First-principles data

According to PBEsol, the (10-10) surface of InBi in P63/mmc (10.8 Å film) has a WF of 4.47 eV.